Simulation summary

ScSn2Ge (Cmcm, orthorhombic) by r2SCAN (remark: doubtful: the cell and its end members may not have kept one structure) => energy of mixing from ScGe3 and ScSn3 in the P63/mmc structure -52.98 meV/atom